DFT results

| Crystal | System | Theory | Remark | C_Q(¹⁷O) [MHz] |
|---|---|---|---|---|
| InGaZnO4 (amorphous) | O atom (bonded to 2 In and 1 Ga; 2.60 Å from the defect) at an O vacancy (charge +2; the missing O was bonded to 3 In and 1 Zn; nearest metals In at 2.1 Å, Zn at 2.2 Å, In at 2.4 Å, In at 2.9 Å and Ga at 3.0 Å) | HSE06 on r2SCAN geometries | such values missed their lab check; a learned potential made the glass | 6.50 |